When the cesium nickel fluoride Cs7Ni4F15 (P21/c) is calculated with r2SCAN+U, the DOS effective mass m_d* of the conduction band is 21 m0, the CB effective density of states at 300 K is 2.5e+21 cm^-3, the CB1–CB2 separation within the CBM spin channel is 0.00 eV, the hole DOS mass m_dh is 29 m0, the valence band effective density of states N_v at 300 K is 3.8e+21 cm^-3 and the energy separation to the next valence band of the same spin is 0.00 eV. When S2SeZn3 (Cc) is calculated with r2SCAN, the DOS effective mass m_d* of the conduction band is 0.17 m0, the CB effective density of states at 300 K is 1.8e+18 cm^-3, the gap to the next-higher conduction band is 1.05 eV, the hole mass is 0.76 m0, the hole DOS mass m_dh is 1.4 m0 and the valence band effective density of states N_v at 300 K is 4.2e+19 cm^-3.